[DFT (r2SCAN)] ZrRuCoMg [F-43m]: enthalpy of formation = -0.19 eV atom⁻¹
[DFT (PBEsol)] W2Ru6SiGe3 [I4mm]: enthalpy of formation = -0.25 eV atom⁻¹
[MACE-MPA-0 (machine-learned potential)] Ti2RuNiP2 [I-42d]: enthalpy of formation = -0.70 eV atom⁻¹
[DFT (r2SCAN)] In3Ga4Sb6As [Cm]: enthalpy of formation = -0.23 eV atom⁻¹
[DFT (PBEsol)] CaPt2AlSi [P4/nmm]: enthalpy of formation = -1.02 eV atom⁻¹
[DFT (r2SCAN)] Pb3HgTe4 [P1]: enthalpy of formation = -0.38 eV atom⁻¹
[DFT (PBEsol)] Ca2Ni3PdGe2P2 [C2]: enthalpy of formation = -0.78 eV atom⁻¹
[MS2] CaRhFeAsP [Imm2] (remark: doubtful: it includes the strain energy of another functional's geometry): enthalpy of formation = -0.69 eV atom⁻¹